Calculated properties

Calculations on SiGeS4 [I4_1/a] with HSE06+D3(BJ) yield a volume of 21 Å³ per atom. Calculations on In4Al3NP6 [R3m] with DFT (PBEsol) yield a volume of 22 Å³ per atom. Calculations on TaNbWRu3 [Pm] with r2SCAN meta-GGA yield a volume of 15 Å³ per atom. Calculations on Sr3Li2Mg2P4 [P-3m1] with PET-OMAD-S (machine-learned potential) yield a volume of 22 Å³ per atom. With HSE06 hybrid DFT, we obtain for TiIrGeSi [P4mm] a volume of 14 Å³ per atom. With r2SCAN meta-GGA, we obtain for GaAl4BAs6 [Cm] a volume of 21 Å³ per atom. With PET-OMAD-S (machine-learned potential), we obtain for In7N3Sb4 [R3] (at 6 GPa) a volume of 22 Å³ per atom. With HSE06 hybrid DFT, we obtain for Li2GeMoN4 [I-4] ((001)-plane biaxial strain: +2%) a volume of 12 Å³ per atom. Calculations on BaCaSbF [P4/nmm] with HSE06 hybrid DFT yield a volume of 30 Å³ per atom. With DFT (PBEsol), we obtain for Na2Cs [P63/mmc] a volume of 54 Å³ per atom. With DFT-LDA, we obtain for MgAg2SnS4 [I-42m] a volume of 22 Å³ per atom. Calculations on Ge3N4 [P31c] (-2.4% uniaxial strain along [11-20]) with MACE-MPA-0+D3(BJ) (machine-learned potential) yield a volume of 12 Å³ per atom.